1. low-density amorphous InGaZnO4 (5.24 g/cm³), Ga atom (bonded to 4 O at 1.81 to 1.86 Å), quenched, defect-free, sample ID 4: LAK on r2SCAN geometries (remark: such values missed their lab check; a learned potential made the glass) ⁷¹Ga quadrupolar coupling constant C_Q 16.1 MHz